Computed values

1. gaseous VCl3(NHtBu)⁺, singlet, cation of: (tert-butylamido)trichlorovanadium: ωB97X-D3(BJ) (remark: the ion is at best metastable) center-to-ligand d_min(V–Cl) 2.062 Å, largest V–Cl separation between centre and ligand 2.082 Å, r(V-N) 1.724 Å, smallest angle subtended at vanadium by two bonded chlorine atoms 109 °, largest chlorine–vanadium–chlorine bond angle 111 °, narrowest Cl–V–N angle 107 °